Calculated properties

compound & space group & case & method & remark & result \\
\hline
amorphous indium gallium zinc oxide with an atomic ratio of In:Ga:Zn = 4:2:3 & - & Zn atom (bonded to 5 O; 2.72 Å from the defect) at interstitial H (charge +1; as a hydroxyl; nearest metals Zn at 2.3 Å, Zn at 2.6 Å, Zn at 2.7 Å, In at 2.8 Å and In at 2.8 Å) & r2SCAN meta-GGA & such values missed their lab check; a learned potential made the glass & zinc-67 quadrupolar coupling C_Q 7.1 MHz; η (EFG) 0.84 \\
reactant complex of the gas-phase reaction Al(CH3CH(CH3)O)(CH3)2 + Si(OH)(CH3)(OSiH3)2 → Al(OSi(CH3)(OSiH3)2)(CH3)2 + CH3CH(CH3)OH & - & singlet; second reactant: a molecular model of a silanol beside a methyl; surface modeled: a low-k organosilicate & ωB97X-D3(BJ) & - & S$_{rel}$ (298 K, 1 bar, separated reactants as zero) -245.9 J/(mol K); bond length d_Al–O of the additional bond between the two reacting species 1.99 Å; Mayer bond order of the additional Al–O bond between the two reactants 0.44; net charge of the first reactant fragment from Hirshfeld population analysis -0.11 e \\
reaction Ru(chd)(CO)3* → Ru(cyclo[CH2CHCHCHCHCH])(CO)3* + H* on Ru(0001) precovered with 3.8 NH per nm² & - & 1.59 nm² cell, chd: 1,3-cyclohexadiene & harmonic transition-state theory on RPBE//rev-vdW-DF2 & may be too fast, as any rise to the separated fragments isn't counted & log10(k$_1$/s⁻¹), forward step, T = 200 °C 4.8; log10(k$_1$/s⁻¹), forward step, T = 300 °C 6.4; log10(k$_1$/s⁻¹), forward step, T = 400 °C 7.5; common logarithm of the reaction probability per surface collision from the gas phase at 300 °C, layer blocking not included -9.4 \\
cubic boron arsenide & F$\bar{4}$3m, No. 216 & substitutional Sb impurity at the As site & r2SCAN meta-GGA & - & Bader charge of the Sb atom in charge state 0 0.53 e \\
hydroxylated monoclinic HfO$_2$($\bar{1}$11) with terminal and bridging OH densities of 2.3 and 2.3 nm⁻² respectively & - & band of the skeletal bend at S bonded to C and two Hf (mixed with the skeletal bend at Hf bonded to six O and S; skeletal bend at CH2 bonded to C and S; one mode per cell) at the reacting site after the step OH* + EtSH → SEt* + H2O, 1.3 nm² cell & DFT (PBEsol) & such values missed their lab check in r2SCAN+rVV10; the product may have lower forms & vibrational frequency in the harmonic approximation 361 cm-1 \\
MoO$_3$ adsorbed on the Mo (321) facet & - & - & detailed balance with unit sticking on RPBE//rev-vdW-DF2 & the same calculation in rev-vdW-DF2 missed its lab check on binding energies & common logarithm of the desorption rate coefficient k$_{des}$ in s⁻¹ at 200 °C -43.8; common logarithm of the desorption rate coefficient k$_{des}$ in s⁻¹ at 300 °C -33.0; common logarithm of the desorption rate coefficient k$_{des}$ in s⁻¹ at 400 °C -25.5 \\
non-crystalline InGaZnO$_4$ with 6.9 surface OH groups per square nanometer & - & reaction O-H* + Ru(EtCp)2 → O-Ru(EtCp)* + EtCpH (Ru(EtCp)2 = bis(ethylcyclopentadienyl)ruthenium) at a full inhibitor layer of butanethiol (bound by BuSH + OH* → C4H9S* + H2O; 5.2 per nm²), less one molecule per cell,, 1.16 nm² cell & r2SCAN+rVV10 & not checked against measurements; one patch of a glass that a learned potential made; the reference layer relaxed to a lower form; the slab has a lower form & reaction energy to the fully separated products, referenced to the separated reactants 2.32 eV \\
bare (0001)-oriented α-Al$_2$O$_3$ substrate & - & ordered monolayer of the sulfonic acid C18H38O3S (R-SO3H → RSO3* + H*, R = octadecyl, H* on a surface anion), 5.11 molecules per nm², 1 per cell & rev-vdW-DF2 & this kind of calculation missed its lab check & film thickness from the topmost atom of the uncoated substrate to the topmost atom of the monolayer, ignoring hydrogen 23.5 Å \\
methylated amorphous SiO2 (a model of SiOCH), with 2.8 Si-CH3 and 1.4 OH per nm² & - & reaction C4H12NSi* + NH3 → C4H14N2Si + H* at a full inhibitor layer of bis(dimethylamino)dimethylsilane (bound by SiMe2(NMe2)2 + H* → SiC4H12N* + C2H7N; 0.7 per nm²), 1.45 nm² cell & r2SCAN+rVV10 & one patch of a glass that a learned potential made; the slab may have a lower form & q$_B$(reacting O, TS) from Bader charge analysis -1.60 e; q$_B$(reacting Si, TS) from Bader charge analysis 3.06 e; q$_B$(reacting N, TS) from Bader charge analysis -1.33 e; q$_B$(reacting H, TS) from Bader charge analysis 0.50 e \\
F⁻ production by DEA to gas-phase CHFI with CHI as the neutral fragment & - & - & B2GP-PLYP-D3(BJ)//ωB97X-D3(BJ) & not checked against measurements; a ground state's spin is unsure & thermochemical threshold at 0 K 1.50 eV \\
gaseous HfF4(AsH3) & - & name: (arsine)tetrafluorohafnium & binary-encounter-Bethe (BEB) theory on Hartree-Fock orbitals with an ωB97M-V threshold & not checked against measurements; Hartree-Fock's electronic state may differ from DFT's & maximum total ionisation cross section by electron impact 11.0 Å²; incident electron energy at maximum ionization cross section 98 eV \\
the reaction Ti(Cp)* → Ti* + (Cp)* on Si/Ti-terminated C54-TiSi2(131) (axes a < b < c) & - & - & harmonic transition-state theory on RPBE//rev-vdW-DF2 & a much lower path may exist & log10(k$_1$/s⁻¹), forward step, T = 200 °C -6.2; log10(k$_1$/s⁻¹), forward step, T = 300 °C -2.8; log10(k$_1$/s⁻¹), forward step, T = 400 °C -0.4; log10 of the reverse reaction rate per site in s⁻¹ at unit coverages and 300 °C 5.4 \\
Pd5Al3 & Pbam & r2SCAN structure, axes c < a < b & HSE06 + Boltzmann transport with a constant relaxation time & the same calculation in r2SCAN missed its lab check on Hall coefficients for a constant mean free path; a component's sign depends on the scattering that is assumed & normal Hall coefficient at 295 K (low field along a, negative for n-type conduction) -0.177 ×10⁻¹⁰ m³/C; initial slope dρ_H/dB of the ordinary Hall resistivity for B ∥ b at 295 K (negative if electron-like) -0.700 ×10⁻¹⁰ m³/C; ordinary Hall coefficient R$_0$ in the low-field limit (T = 295 K, H ∥ c, negative for electrons) -3.35 ×10⁻¹⁰ m³/C; ordinary R$_H$ at 295 K (low-field limit, directional average, negative if electron-like) -1.41 ×10⁻¹⁰ m³/C \\
monoclinic (P21/c) HfO2 with Mg on 3.12% of the cation sites and compensating vacancies on 1.56% of the O sites & - & clamped to the polar phase's (111) plane at -2% biaxial strain, in its own lowest orientation, one quasi-random Hf31MgO63 cell & r2SCAN+rVV10 & not checked against measurements; the monoclinic phase is strongly distorted & total energy relative to the ferroelectric orthorhombic (Pca2_1) film 12.7 meV per formula unit \\
the reaction Ta(CH3O)5(g) + 2 SiH3CH3(g) → TaSi2(s) + 5 CO(g) + 19/2 H2(g) + 2 CH4(g) & - & - & rev-vdW-DF2 & this method missed its lab check, putting depositions too far uphill & reaction energy from total electronic energies 9.47 eV; reaction free energy at 200 °C with each gas at 1 bar -0.38 eV; reaction free energy at 300 °C with each gas at 1 bar -2.05 eV; reaction free energy at 400 °C with each gas at 1 bar -3.73 eV \\
gas-phase dissociation GaCl3(NMe3) → GaCl3 + NMe3 & - & - & ωB97M-V//ωB97X-D3(BJ) & not checked against measurements & 0 K bond dissociation energy 1.67 eV \\
elementary step SiCl$_2$F$_2$* + * → SiClF$_2$* + Cl* on NiSi$_2$(111) with Si termination & - & - & r2SCAN+rVV10//rev-vdW-DF2 & not checked against measurements & energy change of the surface reaction, each species adsorbed on its own -0.95 eV \\
slab of Si(100)-(2×1) with the dimer atoms capped by one OH each along one side of the row and one H each along the other, and 3.4 OH per nm² subsequently exchanged for F & - & recoil ejection of F from the surface, kick along the outward normal to the F atom, which has 1 F-Si bond to the surface and is outermost, 1.18 nm² cell at 0 K & r2SCAN meta-GGA & Bader's method divides the host's own bonds unreliably & avg. Bader charge (bonded Si neighbors, pre-kick) 0.78 e \\
the gas-phase dissociative electron attachment e⁻ + Al(acac) → Al⁻ + acac & - & acac: acetylacetonato & ωB97M-V//ωB97X-D3(BJ) & not checked against measurements & thermochemical threshold at 0 K 4.89 eV \\
intermediate in the aqueous cleavage of the Si-O bond of Si-OH at a corner of the cube Si8O12, whose other corners bear H (a cluster model of SiO2) by HF2⁻ & - & 3 further explicit waters, etchant at 1 mol/L, associative path; at this point: adduct & ωB97M-V/SMD//B3LYP-D4 & - & Si-O WBO (bond to leaving group) 0.51; IAO net charge q(Si) of the central atom 1.89 e; charge of the departing O atom in the intrinsic atomic orbital basis -0.74 e; Wiberg index of the Si–F bond just formed 0.38 \\
hydroxylated monoclinic ZrO$_2$($\bar{1}$11), with 4.5 bridging OH per nm², after replacing 3.0 OH per nm² by F & - & reaction OH(surface) + HF(g) → F(surface) + H2O(g), 1.33 nm² cell & r2SCAN+rVV10 & not checked against measurements & mean energy of reaction for building up this coverage from zero -0.53 eV; interval-averaged reaction energy (coverage from 1.5/nm² to the current coverage) -0.50 eV \\
slab model of the orthorhombic Pbcn Hf$_{0.5}$Zr$_{0.5}$O$_2$ (010) surface (free-standing, 2 cation layers) & - & indexed on a 4.9 × 5.7 × 5.2 Å cell, Hf and Zr in alternate planes, bare & HSE06 on r2SCAN+rVV10 geometries & not checked against measurements; it may have no barrier to the lower form; only metastable; the k-mesh can miss a band edge & ionization energy (IE) on the side with the higher vacuum energy 6.07 eV; IE (lower-E$_{vac}$ face) 5.75 eV; higher-vacuum-level-side electron affinity 1.62 eV; electron affinity E$_{ea}$ of the termination with the lower vacuum energy 1.30 eV; calculated band-gap energy (counting any surface states) 4.45 eV \\
L12 ZrIr$_3$ & - & - & DFT (PBEsol) & not checked against measurements & Fermi surface area (both spin channels included) 39.1 Å⁻²; average Fermi velocity 6.26 ×10⁵ m/s; Fermi-level DOS per atom 0.747 states/(eV atom) \\
non-crystalline TiO$_2$ with 4.1 surface OH groups per square nanometer & - & reaction O-H* + MoF6 → O-MoF5* + HF (with that O pulled off the surface in the product's settled form), 1.46 nm² cell, gas at 10 Pa & transition-state theory on r2SCAN+rVV10 & not checked against measurements; one patch of a glass that a learned potential made; with estimated vibrations & activation energy from the local Arrhenius slope for gaseous product desorption at 250 °C 0.38 eV; log10 of the prefactor of desorption of the gaseous product in s⁻¹ at 250 °C 15.5; log10 k$_{des}$ (k$_{des}$ in s⁻¹) for the gaseous product at 250 °C 11.9 \\
L12 scandium trialuminide & Pm$\bar{3}$m, No. 221 & r2SCAN structure & LAK + Boltzmann transport with a constant mean free path & the same calculation in r2SCAN missed its lab check & ordinary R$_H$ at 295 K (low-field limit, negative if electron-like) -0.231 ×10⁻¹⁰ m³/C \\
HBr adsorbed on W(110) & - & - & r2SCAN+rVV10//rev-vdW-DF2 & the same calculation in rev-vdW-DF2 missed its lab check & adsorption energy E$_{ads}$ (negative = bound) -0.53 eV \\
zinc blende Al0.67Sc0.33N with Zn on 4.17% of the cation sites and Ti on 4.17% of the cation sites & - & stress-free, one quasi-random Al28Sc16Ti2Zn2N48 cell & DFT-LDA & not checked against measurements & energy relative to the wurtzite phase 108.8 meV per formula unit \\
near-interface interstitial H atom in the Al$_2$O$_3$-on-Al$_{0.25}$Ga$_{0.75}$N(0001) stack & - & 4.6 Å into the Al0.25Ga0.75N from interface 1, the Ga face, (0001), of Al0.25Ga0.75N against Al2O3, bonded to 1 N at charge +1, bonded to 1 Al + 2 Ga at charge -1, Fermi level at the VBM of Al0.25Ga0.75N, against H2 molecules & HISS & one site in one model; its depth differs with its charge; not checked against measurements & formation energy of the -1 charge state 5.50 eV \\
aluminum & Fm$\bar{3}$m, No. 225 & Pd substituting for Al at an intrinsic stacking fault (ISF) on (111) & r2SCAN (VASP) & - & Bader charge of Pd at the site nearest the fault plane -2.0 e; minimum Pd–Al separation for the site nearest the fault plane 2.730 Å; off-center displacement of Pd at the site closest to the fault plane 0.08 Å; palladium Bader net charge away from the fault (bulk-like site) -2.0 e; d$_{min}$(Pd–Al) far from the fault 2.789 Å; distance of the Pd atom from its ideal site in the bulk-like region far from the fault 0.00 Å \\
β-silicon nitride & - & substitutional Re impurity at the Si site, net spin 1 μB at charge +2 and 2 μB at charge +1 & HISS & this method missed its lab check & ε(2+/+) − E$_v$ 1.01 eV; E$_c$ − ε(2+/+) 5.62 eV \\
amorphous SrTiO3 & - & reaction Sr-O + H2O → Sr-OH + H-O of one molecule with one Sr-O bond, at one 2.63 Å bond picked for a low transition state, with the attacked Sr bonded to 7 O, and the leaving O to 1 Ti and 3 Sr at angles of 90°, 118° and 145° to the bond & r2SCAN+rVV10 & barely checked against measurements; a learned potential made the glass; other bonds change too; probably about 0.2 eV too low, to judge by coupled cluster on molecules; the search is unsure in glasses with a metal; next to no barrier is left with zero-point energy; the attacked bond doesn't fully break & activation energy relative to the molecule's lowest-energy state next to the bond 0.03 eV \\
reaction Mo(CO)5(OH2)(g) → Mo(CO)5(g) + H2O(g) & - & - & r2SCAN-D4//ωB97X-D3(BJ) & not checked against measurements & 0 K bond dissociation energy 0.82 eV \\